Computed values

Within r²SCAN, W3Mo3Te8 in R3 is found to have a K0 of 36 GPa.
Ba3CaSn2RuO10 in P-1, No. 2 was studied in r²SCAN, where its atomic volume equals 14 Å3/atom.
Within r2SCAN+rVV10, Bi3InTe6 in R3m, No. 160 is found to have a D_calc of 7.31 g/cm3, an E_compound − E_competing phases of 12 meV/atom and a cohesive energy of the solid of 2.80 eV/atom.
Within r²SCAN, HgZn17PdTe18 in Pmn21, No. 31 is found to have an enthalpy of formation of -0.5 eV/atom.
the Ga(OH)F2 (001) surface in Pnma, No. 62 was studied in r²SCAN, where its surface energy γ equals 0.7 J/m².
CoCr3Cl12 in P2, No. 3 was studied in r2SCAN+U+rVV10, where its enthalpy of formation equals -1.2 eV/atom.
Within r2SCAN+U, the (110) surface of Ni5Al2O8 in Immm (remark: may be polar) is found to have a surface energy γ of 1.3 J/m².
Within r²SCAN, the SrO (01-12) surface in R-3m, No. 166 (remark: on (01−12), next to O and Sr) is found to have a H2 dissociated-state energy with the fragments next to each other (r2SCAN meta-GGA) of -0.70 eV.
ordered MoTe1.5Se0.5 in Pm, No. 6 was studied in r2SCAN+rVV10, where its modulus of rigidity equals 22 GPa and its Young modulus equals 55 GPa.
Within r²SCAN, Sn5Ta4O15 in P-3m1, No. 164 is found to have an enthalpy of formation of -2.3 eV/atom.
Cr4C3N in P-6m2, No. 187 was studied in r²SCAN (remark: the magnetic order is undecided), where its largest atom-resolved magnetic moment equals 0.07 μ_B, its spontaneous magnetization equals 0.00 T, its abs(P(EF)) equals 0.00 % and its energetic preference for ferromagnetism over the lowest-lying alternative ordering equals -0.8 meV per magnetic atom.
Within HSE06+D3, LiCd5InS7 in Pm, No. 6 is found to have an atomic volume of 23 Å3/atom.
the hexagonal MgB2 (0001) surface was studied in r²SCAN (remark: on (0001), N next to Mg, H to B), where its NH3 dissociated-state energy with the fragments next to each other (r2SCAN meta-GGA) equals -2.35 eV.
Within r²SCAN, W3IrC2 in P-6m2, No. 187 is found to have a K0 of 374 GPa.
CaCo2Si2 in P4/nmm, No. 129 was studied in r²SCAN, where its root mean square Fermi velocity equals 3.76 10⁵ m/s, its unscreened plasma frequency along a equals 4.33 eV, its b-axis plasma frequency equals 4.33 eV and its plasma frequency ωp along c equals 2.33 eV.
LiNbCu2 in I-4, No. 82 was studied in r²SCAN, where its enthalpy of formation equals 0.1 eV/atom.
NaGeB3O7 in Pna21, No. 33 was studied in HSE06, where its computed lowest direct bandgap equals 6.54 eV and its computed electronic band gap Eg with SOC included equals 6.54 eV.
Within a learned potential, on slabs that it relaxed and DFT didn't, CsSc3O5 in Pnma, No. 62 is found to have a Wulff-averaged surface energy from slabs optimized by a machine learning interatomic potential without DFT relaxation of 0.92 J/m², a percentage area of the dominant form in the equilibrium habit, from slabs optimised with a machine-learned interatomic potential and not DFT of 57 %, a flatness of the Wulff construction from slabs optimized with a machine-learned interatomic potential and not with DFT of 1.28, a Wulff shape elongation (MLIP-relaxed slabs, no DFT relaxation) of 1.31 and an equilibrium morphology sphericity (slabs optimised by ML potential, not by DFT) of 0.88.
Within r²SCAN, Ac5Ni2Pd2In in P2/m, No. 10 is found to have a K0 of 52 GPa.
ZnTa2O6 in R3, No. 146 was studied in PBEsol, where its K0 equals 151 GPa.
Within PBEsol, CsZn4SbTe3O16 in P-1, No. 2 is found to have an atomic volume of 14 Å3/atom.
Within r2SCAN+rVV10, Ba7Cu2Bi in P3m1, No. 156 is found to have a net magnetization of 0.1 Bohr magnetons per atom.
Mg8Zn8Sn8Ge8AsN31 in P1 was studied in HSE06, where its computed electronic band gap equals 2.0 eV.
Within r²SCAN, the CuBe3AlO5 (11-20) surface in P63mc, No. 186 is found to have a surface energy γ of 1.5 J/m².
Within harmonic phonons (r2SCAN+U, with PBEsol+U's Born charges), YWO4 in Cmmm is found to have a largest imaginary phonon frequency (r2SCAN+U, reported as negative, 0 if none) of -46 cm⁻¹ and a highest r2SCAN+U phonon frequency of 857 cm⁻¹.
BaNb2O6 in Pmma was studied in HSE06, where its net magnetization equals 0.0 Bohr magnetons per atom.
Within r²SCAN, SrSc4InON2 in Cmcm, No. 63 is found to have a K0 of 78 GPa.
Within HSE06, Ba2SiS4 in P21/m is found to have a computed electronic band gap of 4.1 eV.
Within r²SCAN, Dy6Ni16Si7 in Fm-3m, No. 225 is found to have a K0 of 130 GPa.
Within HSE06, NaTaMoO6 in Cc is found to have a computed lowest direct bandgap of 3.59 eV and a D_calc of 5.11 g/cm3.
ZnIn2SiN4 in Pna21, No. 33 was studied in r²SCAN, where its atomic volume equals 13 Å3/atom.
Within HSE06, YInN2 in Pna21, No. 33 is found to have an enthalpy of formation of -0.8 eV/atom.